First-principles data

Y3InN2 in P63/mmc, Ti dopant on an Y site (3-fold site), substituted fraction x = 1/18 by DFT-PBEsol => substitution energy 0.3 eV
HfZrTa2Te8 in P-3m1, S substituting for Te (site 1 of 4), 1 in 24 by SG4 (remark: doubtful: it includes the strain energy of another functional's geometry) => substitution energy -0.7 eV
Mn4Ir7Ge6 in Im-3m, Re dopant on a Mn site, substituted fraction x = 1/8 by DFT-PBEsol (remark: not the ground state) => substitution energy 1.2 eV
tetragonal SiS2 in I-42d, Bi substituting for Si, 1 in 16 by DFT-r2SCAN => substitution energy 2.8 eV
InSiTe3 in P-31m, Sr substituting for In, 1 in 6 by rVV10 (remark: doubtful) => substitution energy -1.8 eV
Sr3Mn2FeO9 in P3m1, Rb substituting for Sr (site 2 of 3), 1 in 9 by DFT-r2SCAN => substitution energy 5.3 eV
W3Si5C8 in Cm, Ga substituting for Si (site 5 of 5), 1 in 10 by DFT-PBEsol => substitution energy 1.5 eV
Ga3AlAs4 in P3m1, Bi dopant on an As site (site 1 of 4), substituted fraction x = 1/16 by DFT-r2SCAN => substitution energy 1.4 eV
ScZr5Zn4 in P4/mmm, Hg dopant on a Zn site (site 1 of 2), substituted fraction x = 1/16 by r²SCAN+D3(BJ) => substitution energy 0.3 eV
γ-trititanium pentoxide, B dopant on an O site (site 1 of 3), substituted fraction x = 1/20 by BEEF-vdW (remark: doubtful: it includes the strain energy of another functional's geometry) => substitution energy 6.2 eV
zinc peroxide in Pa-3, Ge dopant on a Zn site, substituted fraction x = 1/8 by OFR2 (remark: doubtful: it includes the strain energy of another functional's geometry) => substitution energy 1.9 eV
LaCu2GeSi in I4mm, Al dopant on a Si site, substituted fraction x = 1/5 by DFT-r2SCAN => substitution energy 0.5 eV
beta-Mn-type Mo3Al2C, Na dopant on a Mo site, substituted fraction x = 1/12 by MS0 (remark: doubtful: it includes the strain energy of another functional's geometry) => substitution energy 2.1 eV
Fe3Ge in Pm-3m, Zn substituting for Ge, 1 in 8 by DFT-PBEsol => substitution energy 0.3 eV
GaAlAsSb in P3m1, Ge substituting for Sb (next to 4 Ga), 1 in 9 by DFT-PBEsol => substitution energy 0.4 eV
TaW7 in P-4m2, Ti substituting for Ta, 1 in 4 by DFT-HSE06 (remark: doubtful: it includes the strain energy of another functional's geometry) => substitution energy 0.1 eV
Mg8PdAu2 in Immm, In dopant on a Mg site (next to 2 Au, 8 Mg and 2 Pd), substituted fraction x = 1/32 by SOGGA (remark: doubtful: it includes the strain energy of another functional's geometry) => substitution energy 0.0 eV
Ca6Si2O in P21/c, Hf dopant on a Ca site (site 1 of 3), substituted fraction x = 1/24 by DFT-PBEsol (remark: doubtful) => substitution energy 1.6 eV
Sc7Cl12 in R-3, Zr dopant on a Sc site (6-fold site), substituted fraction x = 1/14 by SevenNet-l3i5 (machine-learned potential) => substitution energy 1.3 eV
yttrium hexaboride in Pm-3m, P dopant on a B site, substituted fraction x = 1/48 by DFT (LDA) (remark: doubtful: it includes the strain energy of another functional's geometry) => substitution energy 3.2 eV
hexagonal WSi2 in P6222, Na substituting for W, 1 in 9 by PET-OMat-S (machine-learned potential) => substitution energy 3.5 eV
In3B3P5As in P3m1, Si substituting for B (next to 3 As and 1 P), 1 in 9 by r²SCAN+SOC => substitution energy -0.3 eV
cesium hexachloroniobate(V) in R-3m, Ta dopant on a Nb site, substituted fraction x = 1/4 by PET-OMat-S (machine-learned potential) => substitution energy -0.8 eV
RbAuC2 in P4/mmm, Sr substituting for Rb, 1 in 8 by r²SCAN+SOC => substitution energy -0.8 eV
AsSe2 in C2/m, Sb dopant on a Se site (site 3 of 4), substituted fraction x = 1/24 by rVV10 => substitution energy 0.5 eV
Sn3Si5 in P-4m2, Al dopant on a Sn site (site 2 of 2), substituted fraction x = 1/12 by MACE-MPA-0 (machine-learned potential) => substitution energy 0.0 eV
Sc2Ir3Rh3B4 in P2/m, Pt dopant on an Ir site (site 1 of 2), substituted fraction x = 1/6 by DFT-r2SCAN => substitution energy 0.1 eV
Ca2YCu4Ge4 in C2/m, La dopant on a Ca site, substituted fraction x = 1/6 by WC (remark: doubtful: it includes the strain energy of another functional's geometry) => substitution energy -0.4 eV
cadmium silicon phosphide chalcopyrite, Na dopant on a Cd site, substituted fraction x = 1/8 by PET-OMat-S+D3(BJ) (machine-learned potential) => substitution energy 0.4 eV
SnGeSe3 in P-31m, Sb substituting for Sn, 1 in 6 by MACE-MPA-0 (machine-learned potential) (remark: doubtful: it includes the strain energy of another functional's geometry) => substitution energy 0.3 eV
Y3TaO7 in Cmcm, Hf dopant on an Y site (8-fold site), substituted fraction x = 1/12 by MACE-MPA-0 (machine-learned potential) => substitution energy 1.4 eV
YAu2Si2 in I4/mmm, As substituting for Si, 1 in 10 by PET-OMat-S (machine-learned potential) => substitution energy 0.4 eV